Computed values

## Y4MgRh2Cu (P4/mmm)
r2SCAN meta-GGA results
calculated bandgap: 0.0 eV

## AuSn2P (R-3m)
r2SCAN meta-GGA results
calculated bandgap: 0.0 eV

## AuLa3GeS7 (P6_3)
HSE06 hybrid DFT results
calculated bandgap: 2.7 eV

## RhRu2ScC (P4/mmm)
HSE06 hybrid DFT results
calculated bandgap: 0.0 eV